Simulation summary

## a single Zr adatom on Al(111)
transition-state theory on RPBE with r²SCAN+rVV10's prefactor results
remark: the same calculation in r2SCAN+rVV10 missed its lab check on barriers
rate per path of hopping in the easiest direction (25 °C): 4.9e+10 s⁻¹